Calculated properties

orthorhombic Ga1 Mg2 N4 Sb1 (#31) | PBEsol | static permittivity 10
Ti2AlN (P63/mmc) | r2SCAN | lattice constant a 2.978 Å | lattice constant c 13.61 Å | density 4.345 g/cm³ | mean distance to the nearest neighbour 2.263 Å | shortest distance from Al to its first shell of neighbours 2.821 Å | longest distance from Al to its first shell of neighbours 2.978 Å [experiment: a = 2.99, c = 13.61 Å, density 4.31 g/cm³ (ceramic)]
tetragonal Pd3 Zn1 (#139) | PBEsol | density of states within about 0.2 eV of the Fermi level 0.856 states/eV per atom | mean Fermi velocity 2.669 10⁵ m/s
orthorhombic Mg1 Pb2 Se2 Te1 (#71) | PBEsol | lowest optical phonon at the zone centre (negative if imaginary) 36.36 cm⁻¹
hexagonal Pt1 Si1 Zn2 (#194) | PBEsol | resistivity at 300 K 20 μΩ cm
TeO3 (Pnna) | r2SCAN (remark: without LO-TO splitting) | top optical phonon 839 cm⁻¹
MgCdZn2Se4 (P-42m) | r2SCAN (remark: without LO-TO splitting) | top optical phonon 298 cm⁻¹
hexagonal Al2 Y1 (#191), biaxial ε∥ = +1%, (0001) plane | PBEsol (remark: doubtful) | energy relative to the unstrained cell 2.109 meV/atom